Compound & Space group & Case & experiment & Method & Remark & Result \\
\hline
SrSnTi2O6 & P4/mmm & - & - & MACE-MPA-0 (machine-learned potential) & - & elastic constant C44 85.91 GPa; Poisson's ratio (Hill average) 0.281; longitudinal speed of sound in a polycrystal 7.486 km/s; transverse speed of sound in a polycrystal 4.130 km/s; elastic Debye temperature 594.0 K \\
V2Rh3Ge & P63/mmc & - & - & GGA-PBE & - & energy of formation -0.21 eV/atom \\
Li4NH & I41/a & -1% biaxial strain in the (100) plane & - & revPBE+D3(BJ) & doubtful & hole mass (harmonic mean over directions) 2.332 m_e \\
VZrRuN3 & P-6 & - & - & vdW-DF-C09 & doubtful: it includes the strain energy of another functional's geometry & energy of formation -0.85 eV/atom \\
MnFePtPd & P4mm & on the lattice of MnFePtNi & - & GGA-PBE & - & net moment 1.89 μB/atom \\
willemite-II silicon nitride & - & +2% biaxial strain in the (001) plane & Si3N4 (amorphous): electron mass 0.5 m_e (film, approximate value) & r2SCAN+rVV10 & - & mean electron mass 0.55 m_e \\
ScLuF6 & P2/m & - & - & LAK & doubtful & mean electron mass 3.28 m_e \\
TaSiC2 & P-4m2 & - & - & GGA-PBE & - & resistivity times mean free path, ρλ (in the basal plane) 9.505 10⁻¹⁶ Ω m²; resistivity times mean free path, ρλ (along c) 14.49 10⁻¹⁶ Ω m²; shear modulus (Hill average) 62.24 GPa; Young's modulus (Hill average) 168.6 GPa; elastic constant C11 344.6 GPa; elastic constant C12 89.15 GPa \\